Simulation summary

hybrid DFT (HSE06) run on Al7Ni5Rh2 in P2/m, neutral aluminum antisite on the nickel site (AlNi) (site 2 of 3), periodic cell with 28 atoms finished: density of electronic states g(E) within roughly 0.4 eV on either side of the Fermi level = 0.280 states/eV per atom